Calculated properties

amorphous SiO2 with 2.1 OSiMe3 and 2.1 OH per nm², F atom (in F5Mo; bonded to Mo; one of 5 alike) of reacted MoF6 (split into CH3F5Mo (with CH3 from the slab, with no bond to the surface) and F (on Si)), at a coverage of 0.69/nm² by r2SCAN ΔSCF on r2SCAN+rVV10 geometries (remark: not checked against measurements; one small patch, and a learned potential made the glass; the surface is metastable, as it has a lower form; other products may be lower; less sure, as electrons probably drifted into a level that the hole pulls down) → ΔE_B(F 1s) relative to Mo-bonded F in MoF6 gas -2.49 eV, final-state term of ΔBE(F 1s) vs. gas-phase MoF6 (reference F bonded to Mo) -0.87 eV
amorphous In-Ga-Zn-O (In:Ga:Zn = 1:1:4), O atom (neighbours Zn at 1.91 Å (which has 4 O), Zn at 1.93 Å (4 O), Zn at 2.02 Å (3 O), Zn at 2.14 Å (3 O); 2.83 Å from the defect) at an O vacancy (charge 0; the missing O was bonded to 4 Zn; nearest metals Zn at 1.7 Å, Zn at 1.9 Å, Zn at 1.9 Å, Zn at 3.0 Å and In at 3.4 Å) by LAK with a full core hole on r2SCAN geometries (remark: such values missed their lab check; a learned potential made the glass) → defect-induced shift of the same atom's O K-edge onset -0.71 eV, shift of the intensity-weighted mean energy of the O K-edge absorption vs. the same atom with the defect absent -0.13 eV
pair of neutral F and Tc atoms in vacuum, lowest-energy electronic state found by scalar-relativistic r2SCAN → splitting between the two lowest-energy electron configurations found (R = 0.2 Å) 0.24 eV, splitting between the two lowest-energy electron configurations found (R = 0.25 Å) 0.56 eV, splitting between the two lowest-energy electron configurations found (R = 0.3 Å) 0.45 eV, splitting between the two lowest-energy electron configurations found (R = 0.35 Å) 0.23 eV, splitting between the two lowest-energy electron configurations found (R = 0.4 Å) 0.19 eV, splitting between the two lowest-energy electron configurations found (R = 0.45 Å) 0.35 eV
H-covered Si(111) with one adatom bound to each topmost Si, etch step (*Si)SiH2F + HF(g) + H2O(g) → *SiH + H2O(g) + SiH2F2(g) (HF breaking the last Si-Si back bond, with H2O as the proton's relay), 1.15 nm² supercell by HSE06-D3(BJ)//r2SCAN+rVV10 (remark: r2SCAN+rVV10 missed its lab check on barriers) → E_a (from the adsorbed state) 1.08 eV, TS energy relative to isolated reactants 0.31 eV, reverse activation barrier with respect to the adsorbed final state 1.80 eV